DFT results

rock salt ZnO with uncompensated vacancies on 4.17% of the O sites, stress-free, Zn48O46 cell
functional: DFT-PBEsol
remark: the same calculation in r2SCAN+rVV10 missed its lab check
ΔE relative to wurtzite: 242.1 meV per formula unit

Mo(110), with half a layer of O in threefold hollows (2×1), surface Mo atom (bonded to 2 O and 10 Mo, and to O of the adsorbate; 1.1 Å below the adsorbate-free surface's top heavy atom) beside reacted SiMe3(OMe) (split into C3H9Si (on O) and CH3O (on Mo)), coverage 0.89 per nm²
functional: r²SCAN on r²SCAN+rVV10 geometries
remark: other products may be lower
net Bader charge of the molybdenum atom in the ground state: 0.69 e
q_Bader(Mo) with the core hole (hole charge included): 0.25 e

amorphous oxide of In and Zn in the atomic ratio 1:3, O atom (bonded to 1 In and 3 Zn; 3.33 Å from the defect) at an O vacancy holding two H (charge +2; as one H on metal and a hydroxyl; the missing O was bonded to 2 In and 2 Zn; nearest metals Zn at 1.8 Å, Zn at 2.3 Å, In at 2.5 Å, In at 2.6 Å and Zn at 2.8 Å)
functional: HSE06 on r²SCAN geometries
remark: such values missed their lab check; a learned potential made the glass
¹⁷O quadrupolar coupling constant C_Q: -2.65 MHz

gaseous Au(PMe3), name: (trimethylphosphine)gold
functional: ωB97M-V without VV10//ωB97X-D3(BJ)
dipole moment: 5.81 D